First-principles data

compound, symmetry, case, method, density of states within about 0.2 eV of the Fermi level [states/eV per atom]
Ni2Ag2In5Bi, "P3m1, #156", -, r²SCAN+rVV10, 0.459
Ni3Al2, "Fdd2, #43", "(100) surface, 4.2 Å film", r²SCAN, 0.880